V6ReFe3 (R-3m), (10-14) surface by r2SCAN meta-GGA → vacuum work function 3.88 eV
Mg₅Hf₉N₁₄(1 0 1̄) slab (C2/m) by r2SCAN meta-GGA → vacuum work function 2.05 eV
CoNi2Ga7 (I4/mmm), (211) surface, no spin by r2SCAN meta-GGA → vacuum work function 4.36 eV
CaNiC(1 0 4) slab (P4₂/mmc) by r2SCAN meta-GGA → vacuum work function 3.00 eV
Ca₆RuBi₂(1 0 1) slab (P2₁/c) by r2SCAN meta-GGA → vacuum work function 2.77 eV
K₃Cu₅Se₅(1 0 1) slab (C222₁) by r2SCAN+rVV10 → vacuum work function 4.14 eV
W3Ge (Pm-3n), (110) surface by r2SCAN meta-GGA → vacuum work function 4.58 eV
PbTh2O2 (P-3m1), (01-11) surface by r2SCAN meta-GGA → vacuum work function 3.26 eV
TaOsP(1 1 2) slab (Pnma) by r2SCAN meta-GGA → vacuum work function 4.54 eV
ScFePt₂(1 1 1) slab (P4/mmm) by r2SCAN meta-GGA → vacuum work function 4.18 eV
K₂YO₂(011̄2) slab (P3̄m1) by r2SCAN meta-GGA → vacuum work function 2.28 eV
Bi₃Pt₃O₁₁(1 0 0) slab (Pn3̄) by r2SCAN meta-GGA → vacuum work function 5.25 eV